* gas-phase reaction Ru(chd)(CO)2 + SiF(OH)(OSiH3)2 → RuH(OSiF(OSiH3)2)(chd)(CO)2, second reactant: a molecular model of a silanol beside a fluoride; surface modeled: silica; chd: 1,3-cyclohexadiene: r²SCAN-D4//ωB97X-D3(BJ) (remark: not checked against measurements; part of the path wasn't followed, so the barrier may be higher) singlet TS enthalpy relative to isolated reactants (T = 298 K) 52.9 kJ mol⁻¹
* corundum (Al₂O₃), O-site P (P_O), charge -1, defect conc. 1E20 cm-3, w/o free-carrier scattering: PBEsol (partly with r²SCAN force constants) + T-matrix and Boltzmann transport (remark: the same calculation in r2SCAN missed its lab check on dopants that give free carriers; the defect's scattering is probably a little low) average phonon-defect scattering rate at 2 THz due to force-constant changes only 1.4 ns⁻¹, average phonon-defect scattering rate at 3 THz due to force-constant changes only 8.3 ns⁻¹, average phonon-defect scattering rate at 4 THz due to force-constant changes only 36 ns⁻¹, average phonon-defect scattering rate at 6 THz due to force-constant changes only 230 ns⁻¹, average phonon-defect scattering rate at 8 THz due to force-constant changes only 200 ns⁻¹, average phonon-defect scattering rate at 12 THz due to force-constant changes only 220 ns⁻¹
* bare NiAl (110) substrate, surface Ni atom (bonded to 6 Al and 4 Ni, and to I of the adsorbate; 0.1 Å below the adsorbate-free surface's top heavy atom; one of 2 alike) beside reacted HI (split into I (on Al and Ni) and H (on Ni)), adsorbed at a surface density of 1.08 × 10¹⁴ per cm²: PBEsol ΔSCF on r²SCAN+rVV10 geometries (remark: its lab check passed, but had no case like this; other products may be lower) BE(Ni 2p3/2) relative to the Fermi edge with single-line experimental calibration 852.61 eV, EB(Ni 2p3/2) − EB(substrate Ni 2p3/2) -0.26 eV
* regular Si-Si bond with added N near the interface of nitrided SiO2 on Si(001), located in Si, interface 1 at a distance of 1.2 Å: HISS (remark: one site in one model; not checked against measurements) binding energy Eb referenced to an isolated N atom, positive for a bound state, with the defect charge unchanged at 0 4.65 eV, energy gained on binding a free nitrogen atom when the Fermi level lies at the valence band maximum of silicon 4.65 eV, energy required to remove N as a free atom with EF at the center of the Si bandgap 4.95 eV, E_bind (isolated N atom reference, EF = E_CBM(Si), > 0 if bound) 5.66 eV
* bare Cu(111), reaction [C4H9S]* + MoO2Cl2 → Cl* + [C4H9S]MoO2Cl at a full inhibitor layer of butanethiol (bound by BuSH → C4H9S* + ½ H2; 6.1 per nm²), 1.48 nm² cell: optB88-vdW//r²SCAN+rVV10 (remark: not checked against measurements) overall reaction energy, separated reactants to separated products 0.76 eV
* reduced-density amorphous InGaZnO₄ (ρ = 4.75 g cm⁻³), O atom (bonded to 2 In, 1 Ga and 1 Zn at 1.92 to 2.29 Å), undefected host, quenched structure no. 1: r²SCAN with semicore states (remark: such values missed their lab check; a learned potential made the glass) nuclear quadrupole coupling constant C_Q of ¹⁷O -2.23 MHz
* NF₃ on clean Mo(110), non-dissociative adsorption, θ = 0.89 nm⁻²: r²SCAN+rVV10 (remark: this method missed its lab check; at best metastable, as a reacted form is lower in r2SCAN+rVV10) ΔE_ads (negative means binding) -0.50 eV
* the reaction Rh(CH2CHCH2)2* + H* → Rh(CH2CHCH2)* + CH3CHCH2* on Si-terminated MnP-type RhSi(011) (axes b < a < c): RPBE//rev-vdW-DF2 (remark: this method puts whole depositions too far uphill) reaction energy relative to isolated adsorbed species, without coadsorbate interactions -0.82 eV
* amorphous SiO₂ bearing 4.1 OH groups per square nanometer, C atom (in C6H15O3Si; bonded to 2 H, O and C; one of 3 alike) of the adsorbed product of the step O-H* + Si(OEt)4 → O-Si(OEt)3* + EtOH, adsorbed at a surface density of 0.69 × 10¹⁴ per cm²: HSE06 ΔSCF on r²SCAN+rVV10 geometries (remark: its lab check passed, but had no case like this; one small patch, and a learned potential made the glass; the surface is metastable, as it has a lower form; the product may have lower forms) C 1s XPS binding energy referred to the vacuum level of the surface before adsorption and calibrated to a single measured peak 292.09 eV
* interstitial Cl in amorphous In-Ga-Zn oxide (In:Ga:Zn = 4:2:3), mean over sites, Fermi level at the conduction band minimum, against ½Cl2: HSE06 (relaxed in HSE06) (remark: a learned potential made the glass; not checked against measurements) E^f (q = -1) -0.71 eV
* the gas-phase dissociation YH(vinyl)2 → Y(vinyl)2 + H: PBE0-D3(BJ)//ωB97X-D3(BJ) (remark: not checked against measurements) bond dissociation energy (BDE) at 0 K 2.96 eV
* gas-phase dissociation CH3CHFCH3 → iPr + F, parent molecule: 2-fluoropropane: r²SCAN-D4//ωB97X-D3(BJ) (remark: not checked against measurements) bond dissociation energy (BDE) at 0 K 4.70 eV
* a-In–Ga–Zn–O with cation ratio In:Ga:Zn = 2:3:1, In atom (bonded to 6 O; 3.59 Å from the defect) at an O vacancy holding two H (charge +2; as one H on metal and a hydroxyl; the missing O was bonded to 1 In and 2 Ga; nearest metals Ga at 2.0 Å, In at 2.0 Å, Ga at 2.5 Å, Zn at 3.5 Å and Ga at 3.5 Å): DFT (r2SCAN) (remark: such values missed their lab check, which had only other elements; a learned potential made the glass; the sign means little, as η is near 1) ¹¹⁵In nuclear quadrupole coupling constant (C_Q) -106 MHz, quadrupolar asymmetry 0.96
* CaF₂(111), ligand transfer F* + HBr → Br* + HF, which hands Br to a top Ca atom (originally bonded to 7 F), 1.52 nm² surface cell: r²SCAN+rVV10 (remark: the saddle covers only a later part of the step) r(Br-Ca) at the TS, bond formed 2.94 Å, r(H-F) at the TS, bond formed 1.03 Å, hydrogen-bromine distance in the transition-state geometry, for the bond that breaks 1.82 Å, F–Ca separation at the saddle point (shortest of 3 bonds broken in the reaction) 2.35 Å, F–Ca separation at the saddle point (longest of 3 bonds broken in the reaction) 3.95 Å, lower bound on the imaginary frequency of the transition state 52 cm-1
* an isolated pair of neutral Zn and Ba atoms, lowest electronic state found, head-on collision, by centre-of-mass energy: scalar-relativistic r²SCAN (remark: not checked against measurements) closest-approach distance at 1 eV 2.440 Å, closest-approach distance at 3 eV 2.103 Å, closest-approach distance at 10 eV 1.745 Å, closest-approach distance at 30 eV 1.439 Å, closest-approach distance at 100 eV 1.129 Å, closest-approach distance at 300 eV 0.886 Å
* substitutional nitrogen impurity (N_O) in an amorphous oxide of In and Ga in the atomic ratio 1:2, O position with first-shell Ga at 1.88, 1.91, 1.95 Å in the undefected host, EF at the CB minimum, (1/2)N₂ and (1/2)O₂ as energy references: DFT (r2SCAN) (remark: a learned potential made the glass; not checked against measurements, and a related check on crystals missed; a single hole may be bound too weakly; one site in one model) E^f (q = 0) 4.29 eV
* thermal ALD of IrAl on Al/Ir-terminated IrAl(110) from IrH(PF3)4, then Al(CH3)3, then H2, doses: 10 Pa for 2 s then 100 Pa for 10 s then 100 Pa for 10 s, with 5 s purges: a mean-field microkinetic model on rev-vdW-DF2 (worse than guessing on published processes) (remark: this model missed its lab check; growth from the precursor alone may be false; no growth of IrAl, with solid C favoured; that may be false, as this functional puts deposition too far uphill; not yet steady) net growth per cycle (GPC) of Al at 200 °C 0.00 atoms/nm², net growth per cycle (GPC) of Ir at 200 °C 0.00 atoms/nm²
* H_i defect in an MIM stack, Pt(111)/a-HfO₂/Pt(111), 8.9 Å from the electrode's outer plane at interface 1, in the amorphous HfO₂, 9.9×10¹³ per cm²: hybrid DFT (HSE06) (remark: one site in one model; the charge is unsure; run without spin) defect charge state with EF aligned to the electrode Fermi level 1 e
* amorphous Ti₄₂C₁₇N₄₁ with one Ti atom replaced by Si, averaged over sites: RPBE on r²SCAN geometries (remark: not checked against measurements; a learned potential made the glass; some hops differ from the host atom's; sites were chosen for an easy hop of the host's atom) binding energy to a neighboring Ti vacancy (positive = attractive) 0.10 eV
* amorphous InZnO_x (In/Zn = 2/1), O atom (bonded to 3 In and 1 Zn; 3.05 Å from the defect) at an O vacancy (charge 0; the missing O was bonded to 3 In; nearest metals In at 1.6 Å, In at 2.0 Å, In at 2.3 Å, In at 3.6 Å and In at 3.6 Å): DFT (r2SCAN) (remark: such values missed their lab check; a learned potential made the glass; it may ionize in a larger cell) nuclear quadrupole coupling constant C_Q of ¹⁷O -2.88 MHz, quadrupolar asymmetry 0.49
* Mn in place of Ti at the head-to-tail 90° domain wall on (101) in tetragonal PbTiO3, charge 0, defect at (0.5, 0.5, 0.5) of the non-polar parent's cell, one defect per 89 Å² of wall: r²SCAN+rVV10 (remark: not checked against measurements; a lower bound) largest overall uphill energy for the domain wall to get past the defect, easier of the two directions 0.115 eV, overall activation energy for the domain wall to cross the defect, harder direction 0.144 eV, Eb of the pristine domain wall (same wall area) 0.043 eV
* reaction GaCl₂Br(g) → GaClBr(g) + Cl(g): r²SCAN-D4//ωB97X-D3(BJ) (remark: not checked against measurements) bond dissociation energy (BDE) at 0 K 4.03 eV
* gas-phase reaction GaCpMe2 → GaCpMe + Me: a collision-limit estimate on CCSD(T)//PBE0-D3(BJ) (remark: not checked against measurements) upper-limit estimate of log10(k∞ / s⁻¹) at T = 200 °C -15.4, upper-limit estimate of log10(k∞ / s⁻¹) at T = 300 °C -9.5, upper-limit estimate of log10(k∞ / s⁻¹) at T = 400 °C -5.3
* the reaction CH3CH(CH3)NC(CH3)N* → CH3CH(CH2)NC(CH3)N* + H* on Al/Co-terminated CoAl(110): harmonic transition-state theory on r²SCAN+rVV10//rev-vdW-DF2 (remark: the same calculation in rev-vdW-DF2 missed its lab check on barriers; the energy of spin polarization is rev-vdW-DF2's; the slab's lower magnetic state isn't used) decadic logarithm of the forward rate coefficient in s⁻¹ at 200 °C 10.0, decadic logarithm of the forward rate coefficient in s⁻¹ at 300 °C 10.3, decadic logarithm of the forward rate coefficient in s⁻¹ at 400 °C 10.5, log10 of the reverse rate coefficient in s⁻¹ per surface site at 300 °C, for unit coverages of the reacting species 2.4
* LaAu (Pnma, No. 62), structure optimized with r2SCAN, axes chosen so that a > c > b: DFT (r2SCAN) areal ballistic conductance for transport normal to the (001) plane 0.340 ×10¹⁵ S/m², areal ballistic conductance for transport normal to the (100) plane 0.300 ×10¹⁵ S/m², areal ballistic conductance for transport normal to the (010) plane 0.282 ×10¹⁵ S/m², areal ballistic conductance for transport normal to the (110) plane 0.294 ×10¹⁵ S/m², areal ballistic conductance for transport normal to the (101) plane 0.343 ×10¹⁵ S/m², areal ballistic conductance for transport normal to the (011) plane 0.304 ×10¹⁵ S/m²
* the aqueous cleavage of the Si-O bond of Si(CH(CH3)2)(OH)2-OSiH3 (a cluster model of a low-k film or a silane's monolayer) by F⁻, 3 further explicit waters, etchant at 1 mol/L, associative path: ωB97M-V/SMD//B3LYP-D4 (remark: this method missed its lab check) ΔG‡(25 °C, largest rise from reactants or any earlier minimum) 70.5 kJ mol⁻¹, log10 of the Eyring rate constant per bond (s⁻¹) at 25 °C and 1 M etchant 0.4, log_10 of the per-bond second-order Eyring rate constant (M⁻¹ s⁻¹) at 25 °C in the dilute limit 0.4
* SnF₄(001), ligand transfer F* + Al(CH3)3 → CH3* + AlF(CH3)2, which hands CH3 to a top Sn atom (originally bonded to 6 F), 1.65 nm² surface cell: r²SCAN+rVV10 (remark: not checked against measurements) overall reaction energy, separated reactants to separated products -2.00 eV, ΔE from separated reactants to adsorbed products, prior to desorption -3.08 eV, desorption energy of the volatile product 1.09 eV
* gaseous Si(nPr), name: propylsilicon: r²SCAN-D4//ωB97X-D3(BJ) (remark: this method's mean absolute error is over its lab check's limit) adiabatic electron affinity EA_ad 1.06 eV
* model 3 of the polar SiO₂/4H-SiC interfaces, O atom (bonded to 2 Si at 1.59 to 1.60 Å with an angle of 162°; 3.4 Å from the defect's centre; 1.9 Å into the amorphous SiO2 from the interface at the C face (000-1) of 4H-SiC) at a C dangling bond (backed by three Si) with added F (charge 0; at the interface at the C face (000-1) of 4H-SiC) in a stack: HSE06 ΔSCF (remark: atoms' shifts narrowly missed their lab check; one small model of the interface) ΔBE (O 1s, same atom, with defect minus without) -0.12 eV
* a-In–Ga–Zn–O with cation ratio In:Ga:Zn = 1:1:2, O atom (bonded to 1 In and 3 Zn; 2.80 Å from the defect) at interstitial H (charge -1; as H on metal; nearest metals Zn at 1.8 Å, In at 1.9 Å, Zn at 2.9 Å, Ga at 3.0 Å and Zn at 3.2 Å): DFT (r2SCAN) (remark: not checked against measurements; a learned potential made the glass; usually not the lowest form at this charge; without the cell's charged background, about 0.2 eV higher per unit of positive charge; with the core hole its sign may differ) initial-state ΔBE(O 1s) vs. the O mean in the defect-free film -0.34 eV, initial-state O 1s core-level shift (CLS) from the same atom's binding energy in the pristine structure -0.21 eV
* O at the coincidence interface of Cu(111) with Ti(0001), one solute atom per 0.66 nm², matched at 4:3 surface cells, rotated by 30°, Ti strained by -0.6% and -0.6%: DFT (r2SCAN) (remark: not checked against measurements; an idealized interface, with no sites tried inside the Ti; the conductor would break within itself first) free-surface segregation energy from an interstitial site in bulk Cu (negative if bound) (solute on the Ti fracture surface) -6.06 eV
* a free-standing (100) film of 6 cation layers cut from monoclinic (P21/c) ZrO2, with 1 NH3 taken up on each face per 28 Å² cell: LDA on r²SCAN+rVV10 geometries (remark: not checked against measurements; sensitive to the arrangement of H) magnitude of the vacuum-level step across the film 0.00 eV